HSE06 gives the Ta$_{\mathrm{Hf}}$–Al$_{\mathrm{Zr}}$ pair in ordered Hf$_{0.5}$Zr$_{0.5}$O$_2$ in Pc (polar orthorhombic phase, Hf and Zr in alternate (001) planes, charge -1, spin 1/2, about C1 symmetry, nucleus: Ta with 7 O at 2.01 to 2.29 Å, part of the defect and with the most spin) a net spin on the atom (in its Voronoi cell) of 0.686 electrons, a net s spin on the atom (in its PAW sphere) of 0.078 electrons, a net p spin on the atom (in its PAW sphere) of 0.002 electrons, a net d spin on the atom (in its PAW sphere) of 0.672 electrons and a net f spin on the atom (in its PAW sphere) of 0.001 electrons.
r2SCAN predicts that an O atom (bonded to 2 In, 1 Ga and 1 Zn; 2.49 Å from the defect) at an O vacancy holding two H (charge 0; as two H on metals; the missing O was bonded to 1 In, 1 Ga and 2 Zn; nearest metals In at 2.1 Å, Zn at 2.1 Å, Zn at 2.1 Å, Ga at 2.5 Å and Zn at 3.4 Å) in amorphous 1:1:2 indium-gallium-zinc oxide (remark: such values missed their lab check; a learned potential made the glass; the sign means little, as η is near 1) has a quadrupole coupling C_Q of ¹⁷O of 2.84 MHz and a field-gradient asymmetry η of 0.93.
r2SCAN predicts that GaSb in F-43m (fully relaxed (001)[110] shear deformation) has a volume change (at 21% shear strain) of 0.7 %, a volume change (at 24.5% shear strain) of 0.8 %, a volume change (at 28% shear strain) of 0.9 %, a volume change (at 31.5% shear strain) of 0.6 % and a volume change (at 35% shear strain) of -1.1 %.
RPBE//rev-vdW-DF2 gives the MoI$_3$–I bond-breaking step MoI$_4$* → MoI$_3$* + I* on Si-terminated t-MoSi$_2$(112) with 4.0 N(CH$_3$)$_2$ nm⁻² preadsorbed (cell cross-section 1.24 nm^2) (remark: it may split as it lands; the saddle has no imaginary mode on a rigid slab; the layer rearranges into a higher form than its reference, and a lower one may exist; the reactant is unbound in this method, so this means little) an activation barrier from the adsorbed reactant of 1.60 eV.
r2SCAN on r2SCAN+rVV10 geometries gives a C atom (bonded to 2 H and C, and to 3 W of the surface; one of 2 alike) of intact adsorbed (2,4-dimethylpentadienyl)(ethylcyclopentadienyl)ruthenium on adsorbate-free W(110) (areal coverage of 0.88 per square nanometer) (remark: partly dissociated, with a bond stretched by over 18%) a Bader charge of C (ground state) of -0.54 e, a Bader charge of C (with the core hole, counting its charge) of -1.26 e, an adsorbate's gain of Bader electrons with the core hole (which overstates the charge transfer) of 0.77 and a range of the initial-state C 1s shifts over the like atoms (highest less lowest) of 0.26 eV.
r2SCAN+rVV10 gives a shorted capacitor of wurtzite Al0.67Sc0.33N (0001) between Mo(110) electrodes (8 cation planes thick, ordered alloy with zigzag chains of the rarer cation, bcc Mo strained to fit the film, abrupt single-domain model, polarized from bottom to top, with one N vacancy in the layer of cation plane 3 from the bottom, one per 83 Å², neutral cell, planes counted from the interface that the polarization points away from) (remark: not checked against measurements) a defect-induced band shift relative to the Fermi level in cation plane 7 of -0.08 eV and a defect-induced band shift relative to the Fermi level in cation plane 8 of -0.02 eV.
HSE06 predicts that Mn on In's site in In3AlAs4 in P-43m (an ordered alloy, with the pure elements as reservoirs) (remark: not converged with the cell's size; a hybrid suits this metal reservoir poorly; not checked against measurements) has a formation energy with Fermi level at valence band top (charge 0) of 0.33 eV.
HSE06 ΔSCF on r2SCAN+rVV10 geometries gives a surface Ga atom (bonded to 4 O, and to N of the adsorbate; 0.9 Å below the adsorbate-free surface's top heavy atom) beside the adsorbed product of the step O-W(NtBu)2(NMe2)* + H2O → O-W(NtBu)2(OH)* + HNMe2 (earlier: W(NtBu)2(NMe2)2 binds at O-H and loses NMe2 as HNMe2) on amorphous InGaZnO4 with 6.9 OH per nm² (coverage 0.86 per nm²) (remark: its lab check passed, but had no case like this; one small patch, and a learned potential made the glass; the surface is metastable, as it has a lower form; its calibration, in a metal, may not carry over; the product may have lower forms) a core-level Ga 2p3/2 binding energy (from the vacuum level of the adsorbate-free surface, calibrated to one measured line) of 1121.92 eV.